Computed values

Calculations on CaAuIn2 in Cmcm with r2SCAN yield an average on-site force constant of Ca of 55 N/m, an average on-site force constant of Au of 83 N/m and an average on-site force constant of In of 84 N/m.

With r2SCAN+U, we obtain for NiSiF6 in R-3 an average on-site force constant of Ni of 222 N/m, an average on-site force constant of Si of 617 N/m and an average on-site force constant of F of 198 N/m.

With r2SCAN, we obtain for PtCaTeO₆ in P312, No. 149 an average on-site force constant of Ca of 109 N/m, an average on-site force constant of Pt of 734 N/m, an average on-site force constant of Te of 698 N/m and an average on-site force constant of O of 246 N/m.

With r2SCAN, we obtain for TiFe4Si3 in P4/mmm an average on-site force constant of Ti of 294 N/m, an average on-site force constant of Fe of 275 N/m and an average on-site force constant of Si of 206 N/m.

With r2SCAN+rVV10, we obtain for Zn2GeTe4 in I-42m an average on-site force constant of Zn of 87 N/m, an average on-site force constant of Ge of 162 N/m and an average on-site force constant of Te of 110 N/m.

With r2SCAN+U, we obtain for WTaCa₂O₆ in P2₁/c, No. 14 an average on-site force constant of Ca of 117 N/m, an average on-site force constant of Ta of 502 N/m, an average on-site force constant of W of 400 N/m and an average on-site force constant of O of 203 N/m.

Calculations on diphosphorus trisulfide in Pmn2₁, No. 31 with r2SCAN+rVV10 yield an average on-site force constant of P of 210 N/m and an average on-site force constant of S of 154 N/m.

With r2SCAN+rVV10, we obtain for ZnTmCsSe₃ in Cmcm, No. 63 an average on-site force constant of Cs of 29 N/m, an average on-site force constant of Tm of 122 N/m, an average on-site force constant of Zn of 98 N/m and an average on-site force constant of Se of 105 N/m.

With r2SCAN+rVV10, we obtain for gamma′-gallium(II) selenide in R3̄m, No. 166 an average on-site force constant of Ga of 152 N/m and an average on-site force constant of Se of 132 N/m.

With r2SCAN+U, we obtain for Co2As2O7 in Cm an average on-site force constant of Co of 146 N/m, an average on-site force constant of As of 744 N/m and an average on-site force constant of O of 273 N/m.

Calculations on Li₂KAs in Pmmn, No. 59 with r2SCAN yield an average on-site force constant of K of 24 N/m, an average on-site force constant of Li of 48 N/m and an average on-site force constant of As of 76 N/m.

Calculations on phosphoric acid in P2₁/c, No. 14 with r2SCAN+rVV10 yield an average on-site force constant of H of 210 N/m, an average on-site force constant of P of 1075 N/m and an average on-site force constant of O of 458 N/m.

With r2SCAN, we obtain for Ti7SiN8 in Fm-3m an average on-site force constant of Ti of 205 N/m, an average on-site force constant of Si of 200 N/m and an average on-site force constant of N of 243 N/m.

With r2SCAN+U, we obtain for MnMgF₆ in R3̄, No. 148 an average on-site force constant of Mg of 170 N/m, an average on-site force constant of Mn of 669 N/m and an average on-site force constant of F of 161 N/m.

Calculations on NaCdPO4 in Pnma with r2SCAN yield an average on-site force constant of Na of 64 N/m, an average on-site force constant of Cd of 143 N/m, an average on-site force constant of P of 978 N/m and an average on-site force constant of O of 317 N/m.

With r2SCAN, we obtain for ordered MgSe₀.₅S₀.₅ in I4̄2d, No. 122 an average on-site force constant of Mg of 105 N/m, an average on-site force constant of Se of 115 N/m and an average on-site force constant of S of 123 N/m.